Calculated properties

the reaction N2* → 2 N* on Mo(110) precovered with 16.9 Si per nm², 1.12 nm² cell
functional: rev-vdW-DF2
remark: this method missed its lab check on clean surfaces' barriers; the barrier may be too high, as the path starts above the reactants' lowest state; a lower path, on which other bonds change too, may exist
energy barrier for the surface reaction from the adsorbed initial state: 1.44 eV
reverse activation barrier from the separately adsorbed products: 2.97 eV
E$_{TS}$ relative to the gas-phase reactant: 1.31 eV

the reaction SiHCl2* → SiCl2* + H* on Si-terminated hexagonal MoSi2(10-11)
functional: r2SCAN+rVV10//rev-vdW-DF2
remark: the same calculation in rev-vdW-DF2 missed its lab check; the saddle is mainly another motion than the bond's breaking
energy barrier for the surface reaction from the adsorbed initial state: 0.00 eV

the reaction PF2O* → PFO* + F* on Ru(0001)
functional: rev-vdW-DF2
remark: this method missed its lab check
energy barrier for the surface reaction from the adsorbed initial state: 0.86 eV

the reaction CH3CH2CH2* → CH3CH2CH* + H* on Ir(211)
functional: rev-vdW-DF2
remark: this method missed its lab check
energy barrier for the surface reaction from the adsorbed initial state: 0.11 eV

reaction Al(EtCp)(CH3)* → Al(CH3)* + (EtCp)* on Al/Co-terminated CoAl(110)
functional: r2SCAN+rVV10//rev-vdW-DF2
remark: the same calculation in rev-vdW-DF2 missed its lab check; the slab's lower magnetic state isn't used
energy barrier for the surface reaction from the adsorbed initial state: 0.65 eV

splitting of CHNC* into co-products CH* and CN* on the (111) face of rhodium
functional: rev-vdW-DF2
remark: this method missed its lab check
energy barrier for the surface reaction from the adsorbed initial state: 0.56 eV

elementary step Ni(CH$_{3}$C(O)CHC(CH$_{2}$)O)(acac)_ad → Ni(acac)_ad + CH$_{3}$C(O)CHC(CH$_{2}$)O_ad on the Ni/Si-terminated (111) face of NiSi, acac: acetylacetonate
functional: r2SCAN+rVV10//rev-vdW-DF2
remark: the same calculation in rev-vdW-DF2 missed its lab check; close to its periodic image, so may depend on the cell's size; the surface itself rearranges; the barrier may be too low, as DFT didn't follow the whole path
energy barrier for the surface reaction from the adsorbed initial state: 0.63 eV

surface decomposition of SiH$_{2}$N(CH$_{3}$)$_{2}$* to SiHN(CH$_{3}$)$_{2}$* + H* on the Si termination of NiSi$_{2}$(111)
functional: r2SCAN+rVV10//rev-vdW-DF2
remark: the same calculation in rev-vdW-DF2 missed its lab check
energy barrier for the surface reaction from the adsorbed initial state: 0.64 eV

the reaction AlH3(N(CH3)3)* → AlH3* + N(CH3)3* on Al-terminated Al3Ti(110)
functional: optB88-vdW//rev-vdW-DF2
remark: the same calculation in rev-vdW-DF2 missed its lab check
energy barrier for the surface reaction from the adsorbed initial state: 0.54 eV
E$_{TS}$ relative to the gas-phase reactant: -0.84 eV